trigonal InGeCrF6 in P3
functional: rVV10
mean electron mass: 1.44 m_e

triclinic C2BrNO in P-1
functional: TASK
theoretical band gap: 3.93 eV

monoclinic HfSnS2Se2 in C2
functional: PET-OMAD-S (machine-learned potential)
volume: 27.0 Å³/atom

Mg4ZnS2Te3 in Imm2
functional: r2SCAN+D4
mean electronic relative permittivity: 5.021
long-wavelength refractive index (mean over directions): 2.241

trigonal Al2C in P-3m1
functional: LDA
lowest optical phonon at the zone centre (negative if imaginary): 294.9 cm⁻¹

monoclinic Cu2AuPtPd in Cm, at a pressure of 2.5 GPa
functional: PET-OMat-S (machine-learned potential)
lowest optical phonon at the zone centre (negative if imaginary): 93.42 cm⁻¹

rhombohedral Ga5InP6 in R3
functional: revM11
theoretical band gap: 6.30 eV

rhombohedral ordered Zn0.5Hg0.5S0.25Te0.75 in R3m
functional: Stillinger-Weber (force field)
bulk modulus: 51 GPa